Simulation summary

r²SCAN+rVV10 run on Si (001) (2×1 phase, H-capped elsewhere), band of the Ge-H stretch of GeH2 bonded to two Si (the lower in wavenumber of 2 such; one mode per cell) at the reacting site before the step Cl* + H* → HCl(g) (with one atom from each of two neighbouring top atoms that aren't dimerised (GeH-Cl and GeH-H); each site atom also has an outer H), 2.4 nm² supercell (remark: not checked against measurements; this method's intensities are noisy on Si and Ge, and weak ones by twofold or more) finished: integrated IR absorption intensity per cell, polarised along the surface normal = 4.3 km/mol
PBEsol run on amorphous SiO₂ with a surface OH density of 4.1 nm⁻², band of the bend of OH bonded to Si (mixed with the Si-O stretch of OH bonded to Si; the 3rd highest in wavenumber of 3 such; 2 modes per cell) at the reacting site before the step O-H* + SiH3(NiPr2) → O-SiH3* + HNiPr2, 1.5 nm² supercell (remark: not checked against measurements; one small patch, and a learned potential made the glass; less sure, as it couples to atoms that were held; rough, from few k-points) finished: infrared band strength per cell, summed over the two in-plane axes = 820 km/mol